DFT results

compound & system & functional & remark & result \\
\hline
C on O's site near the interface of amorphous SiO2 on amorphous InGaZnO4 (model 2) & 1.7 Å into the amorphous SiO2 from interface 1 & DFT-r2SCAN & one site in one model; includes a wider rearrangement of the stack; an unsure charge correction; the same calculation in HSE06 missed its lab check & (+4/+1) charge transition level above the VBM of amorphous InGaZnO$_{4}$ 1.06 eV \\
nitrogen substituting for oxygen near the interface of amorphous Al$_{2}$O$_{3}$ on amorphous InGaZnO$_{4}$ & 6.5 Å deep in a-InGaZnO$_{4}$, measured from interface 1 & HISS & one site in one model; one charge is only metastable; the glass itself may hold the carrier; includes a wider rearrangement of the stack; an unsure charge correction; its depth differs with its charge; the same calculation in HSE06 missed its lab check & (+5/+4) charge transition level above the VBM of amorphous InGaZnO$_{4}$ 4.21 eV \\
carbon substituting for oxygen near the interface of amorphous HfO$_{2}$ on amorphous InGaZnO$_{4}$ & 1.0 Å deep in a-InGaZnO$_{4}$, measured from interface 2 & TASK & one site in one model; the glass itself may hold the carrier; includes a wider rearrangement of the stack; the same calculation in HSE06 missed its lab check & (+6/+4) charge transition level above the VBM of amorphous InGaZnO$_{4}$ 1.84 eV \\